Simulation summary

Crystal & System & Functional & Remark & Result \\
\hline
ZnO:Sc with compensating cation vacancies, layered hexagonal with the layers fixed flat, cation-site fractions 12.5% Sc and 6.25% vacant & no applied stress, one SQS realization with cell contents Zn39Sc6O48 & LDA & - & a-axis lattice parameter 3.387 angstrom; lattice parameter c 4.447 angstrom \\
zinc blende AlN co-doped with 4.17% Be and 4.17% Ge on the cation sites & no applied stress, one SQS realization with cell contents Al44Be2Ge2N48 & LDA & not checked against measurements & a-axis lattice parameter 4.331 angstrom \\
layered hexagonal AlN co-doped with 16.7 cat% Zn and 16.7 cat% Ti, held flat & in-plane cell vectors of the wurtzite phase's (0001) plane scaled by +2% biaxial strain, one special quasi-random Al32Zn8Ti8N48 cell & PBEsol & not checked against measurements & a-axis lattice parameter 3.232 angstrom; lattice parameter c 4.402 angstrom \\
zinc blende AlN with B on 4.17% of the cation sites and Lu on 4.17% of the cation sites & stress-free, one quasi-random Al44B2Lu2N48 cell & r2SCAN+rVV10 & not checked against measurements & a-axis lattice parameter 4.367 angstrom \\